Calculated properties

When amorphous Zr56Ti23Al21 oxide is calculated with r2SCAN+rVV10 (remark: a learned potential made the glass), the material density is 4.719 g/cc, the Young's modulus E is 125 GPa, the mean cation coordination number is 5.89, the mean bond distance is 2.033 Å and the energy of formation from the elements is -3.49 eV/atom.
We ran r²SCAN on glassy ZrTiOx (Zr:Ti = 77:23) (remark: a learned potential made the glass) and found that its low-frequency dielectric constant is 25.7.
We ran r2SCAN with HSE06's shift on glassy Si₀.₆Na₀.₃₃B₀.₀₇O₁.₄₇ (remark: a learned potential made the glass) and found that its calculated Tauc gap is 5.93 eV and its optical constant n at 633 nm is 1.491.
We ran r2SCAN+rVV10 on amorphous Ta35Hf30Si29Nb6 oxide (remark: a learned potential made the glass) and found that its material density is 6.021 g/cc, its Young's modulus E is 78.6 GPa, its mean cation coordination number is 5.14, its mean bond distance is 1.917 Å and its energy of formation from the elements is -3.15 eV/atom.